Simulation summary

| compound | functional | Huang-Rhys factor S | permanent dipole difference of the optical transition [D] | triplet energy relative to the ground state [eV] |
|---|---|---|---|---|
| strained hBN:C [C_B at (-1,-2), (-2,-1) + C_N at (-1,-2), (-1,-3), ε = (+1%, +1%)] | PBE | 2.30 | 16.5 | 1.40 |